Simulation summary

corundum (aluminum(III) oxide), Os_Al, q = -2, S = 1/2, approximately C1 symmetry by DD-PBE0 on HSE06 geometries (remark: this charge is never the stable one) → sum of Al atomic spin populations 0.02 electrons, sum of O atomic spin populations 0.26 electrons, sum of Os atomic spin populations 0.71 electrons
a-SiO2 with free OH at 1.4 per nm², ligand transfer O* + BF3 → O-BF2* + F*, which hands F to a top Si atom (originally bonded to 4 O), surface area of 1.45 nm² per cell by rev-vdW-DF2//r2SCAN+rVV10 (remark: not checked against measurements; one patch of a glass that a learned potential made; the site is in a strained three-membered ring; the surface is metastable, as it has a lower form) → pre-reaction adsorption energy, negative for a bound state -0.39 eV, reaction energy ΔEr from the isolated reactants to the product -1.64 eV